formula; space group; system; functional; remark; result
zincblende aluminium arsenide; -; O at an interstitial site; DFT-r2SCAN; -; "shortest O–Al bond length, q = 0 1.71 Å; shortest O–Al bond length, q = -2 1.97 Å"
α-aluminium trifluoride; -; O at the F position; DD-RSH-CAM; -; "shortest O–Al bond length, q = +1 2.05 Å; oxygen displacement from the lattice site in the +1 charge state 0.01 Å; shortest O–Al bond length, q = 0 1.84 Å; oxygen displacement from the lattice site in the 0 charge state 0.08 Å; shortest O–Al bond length, q = -1 1.67 Å; oxygen displacement from the lattice site in the -1 charge state 0.09 Å"
Al7BN8; Cm, no. 8; O at the N position, an ordered alloy, on the 2a site with 1 B + 3 Al neighbours at a mean 1.83 Å; DFT-r2SCAN; this charge state isn't settled; "shortest O–Al bond length, q = -1 1.81 Å; oxygen displacement from the lattice site in the -1 charge state 0.49 Å"
AlSb; F-43m; interstitial O; DFT-HSE06; -; "shortest O–Al bond length, q = 0 1.71 Å; shortest O–Al bond length, q = -2 1.85 Å"
In3AlAs4; P-43m, no. 215; O at the As position, an ordered alloy; DFT-HSE06; -; "shortest O–Al bond length, q = +1 1.87 Å; oxygen displacement from the lattice site in the +1 charge state 0.15 Å; shortest O–Al bond length, q = -1 1.75 Å; oxygen displacement from the lattice site in the -1 charge state 0.83 Å"